Fe_3 cluster on TiN(111) with NH at 100% of the next-layer N sites, lowest-energy non-flat-lying structure; r2SCAN+rVV10 (remark: its magnetic state differs between methods; an idealized termination); shortest Fe-Fe distance within the cluster 2.37 Å; shortest distance to a surface N atom 1.96 Å; net Bader charge on the cluster 1.33 e; net Hirshfeld spin moment on the cluster 9.6 μB; adhesion energy against the free cluster frozen in this shape (positive if bound) 4.30 eV
3-atom Fe cluster on the bare, p(2×2)-reconstructed Si(100) surface with buckled dimers, lowest-energy structure lying parallel to the surface; r2SCAN+rVV10 (remark: may include a change of the surface itself; an atom lies within the surface; the flat form isn't level); shortest Fe-Fe distance within the cluster 2.41 Å; shortest distance to a surface Si atom 2.24 Å; net Hirshfeld spin moment on the cluster 6.7 μB; adhesion energy against the free cluster frozen in this shape (positive if bound) 9.00 eV